First-principles data

C₁₂H₁₀Br₂Se₂ (P2₁, #4) was studied in r2SCAN+rVV10, where its minimum carbon–hydrogen bond distance d_min equals 1.08 Å, its shortest C–C bond length equals 1.39 Å, its minimum carbon–selenium bond distance d_min equals 1.92 Å and its minimum selenium–bromine bond distance d_min equals 2.43 Å.